Formula	Space group	Method	Remark	Result
NbPtGa	F-43m, no. 216	TASK	doubtful	hole conductivity effective mass (directional harmonic mean) 0.345 m_0
Si6C3Sn2Ge	Fmm2, no. 42	HSE06 hybrid DFT	-	hole conductivity effective mass (directional harmonic mean) 0.309 m_0; mixing energy relative to Si2CSn and Si2CGe in the Fmm2 structure 0.995 meV atom⁻¹